Computed values

Q: What does RPBE on r2SCAN geometries give for Ti-site Zr in amorphous Ti₄₇N₃₃O₂₀ (site-averaged) (remark: not checked against measurements; a learned potential made the glass; sites were chosen for an easy hop of the host's atom)?
A: The binding energy to a neighbouring Ti vacancy (positive if they attract) is 0.20 eV, the barrier to hop into a neighbouring Ti vacancy is 0.78 eV and the activation energy of the vacancy hop relative to Ti's own (barrier difference less binding) is -0.37 eV.

Q: What does ωB97M-V/SMD//B3LYP-D4 give for Sn–O bond cleavage in Sn(OH)₃-OSn(OH)₃ (a cluster model of SnO₂) by H₃PO₄ in aqueous solution (microsolvated by 2 extra waters, 1 mol/L etchant, metal binds the entering ligand first) (remark: this method missed its lab check; includes the metal's uptake of water; the metal may hold too few waters; forms with a further bridge, which can be much lower, were left out)?
A: The Gibbs energy of the reactant complex relative to the separated reactants (25 °C) is -57.9 kJ/mol, the Gibbs energy of the first transition state relative to the separated reactants (Sn-O forms and H transfer, 25 °C) is -46.9 kJ/mol, the Gibbs energy of the first intermediate relative to the separated reactants (with the bond whole and a new group other than water on the metal, 25 °C) is -98.7 kJ/mol, the Gibbs energy of the second intermediate relative to the separated reactants (with the bond whole and a new group other than water on the metal, 25 °C) is -117.9 kJ/mol and the Gibbs energy of the product complex relative to the separated reactants (25 °C) is -68.4 kJ/mol.

Task: estimate the LAK on r2SCAN geometries result for InSb (F-43m) with Sc on 3.12% of the In sites (4.5×10²⁰ cm⁻³) (periodic array of neutral dopants, at the undoped r2SCAN+rVV10 lattice, no spin-orbit coupling) (remark: not checked against measurements).
Answer: dopant scattering potential for electrons (rms matrix element times cell volume, between states 0.83 Å⁻¹ apart and 0.74 eV from the band edge) 130 eV Å³

Q: What does r2SCAN on HSE06 geometries give for a substitutional Ag impurity at the Si site in zinc blende SiGe (an ordered alloy, charge 0, spin 1/2, about Cs symmetry, nucleus: Ag with 4 Ge at 2.47 to 2.54 Å, part of the defect, 2.53 Å from the atom with the most spin) (remark: transition-metal guests' couplings missed their lab check; not the lowest state that a search found; not HSE06's ground state; may be spin-contaminated; sensitive to the k-mesh; rough, as it's sensitive to the k-mesh)?
A: The axial ¹⁰⁷Ag hyperfine coupling b (A∥ = a + 2b) is 23.9 MHz.

Q: What does r2SCAN+rVV10 give for the band of the C-C stretch of CH3 bonded to C (2 modes per cell) at the reacting site before the step ZnEt* → Zn* + Et* (earlier: ZnEt2 dissociates at its bond to Et) on bare Ru(0001) (1.0 nm² cell) (remark: not checked against measurements)?
A: The infrared intensity (per cell, field normal to the surface) is 2.0 km/mol.

Task: estimate the RPBE on rescaled rev-vdW-DF2 geometries result for S substituted for a single top-layer Ti atom at the Si/Ti-terminated (131) face of C54-structured TiSi₂ (axis convention a < b < c, S relaxes away from the substitutional site) (remark: the same calculation in rev-vdW-DF2 missed its lab check on pure metals; metastable, as the impurity lies lower away from the site).
Answer: substitution energy (S taken from gaseous H2S minus H2, Ti returned to solid Ti) 0.88 eV and segregation energy (from the like site 4.6 Å deep, negative if this site is favored) -3.01 eV

Task: estimate the r2SCAN result for Bi at the Mo/SiO₂ coincidence phase boundary, (110) plane of Mo against the O-terminated (0001) plane of α-quartz SiO₂ (1 solute per 1.19 nm², 17:6 surface unit cell match, twist angle 4.7°, SiO₂ strain -0.9% and -4.3%) (remark: not checked against measurements; an idealized interface, with no sites tried inside the SiO2; the partner has distorted).
Answer: segregation energy from a substitutional site in bulk Mo (negative if bound) (most stable site) -1.88 eV

Task: estimate the optB86b-vdW on r2SCAN geometries result for hafnium impurity atoms dissolved in iridium oxide (IrO₂) (P4₂/mnm) (chemical potentials bounded by the elemental phases or spontaneous vacancy formation, competing compounds not considered) (remark: the same calculation in r2SCAN missed its lab check; this route is in doubt).
Answer: equilibrium activation energy of diffusion by Ir vacancies, from its most stable site (Ir-rich) 7.58 eV and equilibrium activation energy of diffusion by Ir vacancies, from its most stable site (O-rich) 4.74 eV

Task: estimate the BEEF-vdW on rev-vdW-DF2 geometries result for an ordered monolayer of the carboxylic acid C9H18O2 (R-COOH → RCOO* + H*, R = octyl, H* on a surface anion) on bare α-Al₂O₃(11̄02) slab (grafting density 2.74 molecules/nm², 2 per simulation cell) (remark: not checked against measurements).
Answer: reaction energy per molecule (from the uncoated surface and the gas, negative if favourable) -3.04 eV

Task: estimate the harmonic transition-state theory on RPBE//rev-vdW-DF2 result for the reaction SiH(CH3)3* → SiH(CH3)2* + CH3* on Ir(111) precovered with 2.5 Me-amd per nm² (1.61 nm² cell, Me-amd: N,N'-dimethylacetamidinate) (remark: may be too fast, as any rise to the separated fragments isn't counted; the reactant is unbound in this method, so this means little).
Answer: log10 of the forward rate constant in s⁻¹ (200 °C) -19.0, log10 of the forward rate constant in s⁻¹ (300 °C) -13.7 and log10 of the forward rate constant in s⁻¹ (400 °C) -10.1

Q: What does r2SCAN give for the recoil ejection of OH from the surface of α-cristobalite SiO2(101) with 4.9 F per nm², then modified (added HF: 0.6 per nm²) (kick along the outward normal to the group OH as a whole, which has 1 O-Si bond to the surface and whose O lies 0.61 Å below the highest atom, 1.63 nm² cell at 0 K)?
A: The length of its O-Si bond to the surface (before the kick) is 1.61 Å, the O-H bond length within the group (before the kick) is 0.96 Å, the total Bader charge of the group (before the kick) is -0.77 e, the Bader charge of the kicked O (before the kick) is -1.44 e and the mean Bader charge of the Si bonded to it (before the kick) is 3.24 e.

Task: estimate the HSE06 ΔSCF on r2SCAN geometries result for a Zn atom (with a share of the trapped electrons; neighbours O at 1.95, 1.99 and 1.99 Å; nearest metal Zn at 2.38 Å; 2.07 Å from the defect) at an O vacancy (charge 0; the missing O was bonded to 5 Zn; nearest metals Zn at 1.9 Å, Zn at 2.0 Å, Zn at 2.1 Å, Zn at 2.4 Å and Zn at 2.6 Å) in amorphous gallium zinc oxide with an atomic Ga:Zn ratio of 1:5 (remark: not checked against measurements; a learned potential made the glass).
Answer: core-level Zn 2p binding-energy shift (relative to its element's mean in the defect-free film) -0.12 eV

Task: estimate the r2SCAN result for diffusion of the N self-interstitial along the Σ5 (001) twist grain boundary in rock-salt TiN (remark: not checked against measurements).
Answer: segregation energy from the same defect in bulk TiN (negative if bound) -5.72 eV

Task: estimate the r2SCAN result for a Ga atom (bonded to 4 O at 1.79 to 1.92 Å) in a-InGaZnO (In:Ga:Zn = 5:1:6) (sample 6, generated by quenching, no defect introduced) (remark: such values missed their lab check; a learned potential made the glass).
Answer: quadrupole coupling C_Q of ⁷¹Ga 19.2 MHz and field-gradient asymmetry η 0.79

Task: estimate the HSE06 result for Be at an interstitial site complexed with a substitutional P impurity at the N site in wurtzite GaN (P6₃mc) (charge +1, spin 1/2, about Cs symmetry, nucleus: N with 4 Ga at 1.93 to 1.95 Å, 2.89 Å from the atom with the most spin) (remark: this charge is never the stable one).
Answer: net p spin on the atom (in its PAW sphere) 0.040 electrons

Q: What does RPBE on rescaled r2SCAN geometries give for P at a vacancy trap on the Rh sublattice of intermetallic RhAl (Pm3̄m) (phosphorus with 8 Al and 6 Rh in its coordination shell) (remark: not checked against measurements; the small cell strains the interstitial, raising its energy)?
A: The binding energy of interstitial P to the vacancy (positive if they attract, without zero-point energy) is 3.54 eV and the binding energy of interstitial P to the vacancy (positive if they attract, with zero-point energy from r2SCAN) is 3.58 eV.

Q: What does RPBE//rev-vdW-DF2 give for Al(N(CH₃)₂)2Cl/NiAl(100) (Al-terminated) (remark: the same calculation in rev-vdW-DF2 missed its lab check on binding energies)?
A: The harmonic free energy of adsorption at 10 Pa (200 °C) is -0.38 eV, the harmonic free energy of adsorption at 10 Pa (300 °C) is -0.05 eV and the harmonic free energy of adsorption at 10 Pa (400 °C) is 0.27 eV.

Task: estimate the RPBE on r2SCAN+rVV10 geometries result for (0001)-oriented wurtzite Al₀.₆₇Sc₀.₃₃N between short-circuited titanium-terminated TiN(111) electrodes (8 cation planes thick, ordered alloy with zigzag chains of the rarer cation, rock-salt TiN strained to fit the film, single domain, with 1/3 F added for each outermost cation at its top interface, polarized away from the top interface) (remark: not checked against measurements; the electrode is strained by up to 5.6%; an interface reacted; a band edge is near the Fermi level in r2SCAN+rVV10, so carriers may spill into the film).
Answer: shift of the top interface's electron barrier from the stoichiometric interface's -0.45 eV

Q: What does HSE06 on r2SCAN geometries give for a Ga atom (bonded to 4 O; 3.43 Å from the defect) at an O vacancy holding one H (charge -1; as H on metal; the missing O was bonded to 3 Ga; nearest metals Ga at 1.6 Å, Ga at 1.7 Å, Ga at 2.2 Å, Zn at 3.3 Å and Ga at 3.5 Å) in amorphous gallium zinc oxide with an atomic Ga:Zn ratio of 2:1 (remark: such values missed their lab check; a learned potential made the glass; metals trap two of the electrons)?
A: The quadrupole coupling C_Q of ⁷¹Ga is 20.9 MHz.

Q: What does RPBE give for Ni segregant at the N-terminated Rh(111)/TiN(111) coincidence interface (1 solute per 1.00 nm², 16:13 surface unit cell match, twist angle 13.9°, TiN strain -0.4% and -0.4%) (remark: the same calculation in r2SCAN missed its lab check; an idealized interface, with no sites tried inside the TiN)?
A: The Rice-Wang change in the work of separation per solute atom (negative if embrittling) (solute on the TiN fracture surface) is 0.38 eV.

Task: estimate the r2SCAN+rVV10 result for an isolated Rh adatom on W(100) (remark: the slab's magnetism may be an artefact).
Answer: energy change on exchange with a surface atom 0.625 eV

Q: What does r2SCAN give for an O atom (of a hydroxyl; neighbours Zn at 2.04 Å (which has 4 O), Zn at 2.06 Å (4 O), Zn at 2.09 Å (4 O); H at 0.977 Å; 0.98 Å from the defect) at interstitial H (charge -1; as a hydroxyl; nearest metals Zn at 2.4 Å, Zn at 2.4 Å, Zn at 2.5 Å, Zn at 2.6 Å and Zn at 2.6 Å) in amorphous indium zinc oxide with an atomic In:Zn ratio of 1:5 (remark: not checked against measurements; a learned potential made the glass; it may ionize in a larger cell; metals trap two of the electrons, and in HSE06 such forms are almost never as stable as charge +1; includes a lasting rearrangement of the glass; without the cell's charged background, about 0.2 eV higher per unit of positive charge; with the core hole its sign may differ)?
A: The initial-state O 1s binding-energy shift (relative to its element's mean in the defect-free film) is 1.11 eV and the initial-state O 1s binding-energy shift (relative to the same atom without the defect) is 1.41 eV.

Task: estimate the HSE06 ΔSCF on r2SCAN geometries result for a Zn atom (with a share of the trapped electrons; neighbours O at 1.95, 2.23 and 2.27 Å; nearest metal Ga at 2.40 Å; 1.78 Å from the defect) at an O vacancy with one H 2.7 Å away (charge -1; as H on metal; the missing O was bonded to 1 Ga and 2 Zn; the metals nearest to the vacant site are Ga at 1.4 Å, Zn at 1.8 Å, Ga at 2.9 Å, Zn at 3.4 Å and Ga at 3.7 Å) in a-InGaZnO₄ (low density, 5.53 g/cc) (remark: not checked against measurements; a learned potential made the glass; metals trap two of the electrons, and in HSE06 such forms are almost never as stable as charge +1; without the cell's charged background, about 0.2 eV higher per unit of positive charge).
Answer: core-level Zn 2p binding-energy shift (relative to its element's mean in the defect-free film) -0.02 eV

Q: What does PBEsol ΔSCF on r2SCAN+rVV10 geometries give for a Cl atom (in Cl5W; bonded to W, and to Hf of the surface) of reacted WCl6 (split into Cl5W (on Hf and O) and Cl (on Hf)) on hydroxylated (1̄11) face of monoclinic-phase HfO₂ bearing 2.3 terminal and 2.3 bridging OH groups per square nanometer (coverage = 0.76/nm2) (remark: its lab check passed, but had no case like this; other products may be lower)?
A: The core-level Cl 2p3/2 binding energy (from the vacuum level of the adsorbate-free surface, calibrated to one measured line) is 204.04 eV.